Computed values

| crystal | system | theory | remark | interatomic O-Zn distance in the activated complex (bond made by the reaction) [Å] | interatomic H-F distance in the activated complex (bond made by the reaction) [Å] | H-O separation at the saddle point (bond broken in the reaction) [Å] | r‡(F-Zn), shorter of two cleaved bonds [Å] | r‡(F-Zn), longer of two cleaved bonds [Å] | ν_imag of the transition state (lower bound) [cm^-1] |
|---|---|---|---|---|---|---|---|---|---|
| fluorinated w-ZnO(10-10) (11.9 F/nm²) | ligand transfer F* + CF3COOH → CF3COO* + HF, which hands CF3COO to a top Zn atom (originally bonded to 4 F and 1 O), 1.34 nm^2 surface supercell | r²SCAN+rVV10 | the saddle may be that of another motion; the surface is metastable, as it has a lower form | 1.95 | 1.04 | 1.34 | 2.01 | 4.08 | 25 |